DFT results

formula; method; separation work [J/m^2]; shear-mode force constant per unit area [GPa/nm]; interlayer gap measured between outermost atom centers [angstrom]
BL LuCl(OH)₂; r2SCAN+rVV10; 0.78; 45.7; 0.936